Simulation summary

1. β-TaNO (001), 10.1 Å thick film: HSEsol electron affinity 4.9 eV
2. gamma-CuI [F-43m], (110) surface, 10.6 Å film: PBE+D3(BJ) electron affinity 3.1 eV; vs lab value: CuI (F-43m): electron affinity = 3 eV
3. GeCrTe3 [No. 148], 2D sheet, 2 monolayers: r2SCAN+rVV10 electron affinity 4.6 eV
4. Bi2O2Te (101) [No. 139], 11.5 Å thick film: PBE electron affinity 3.4 eV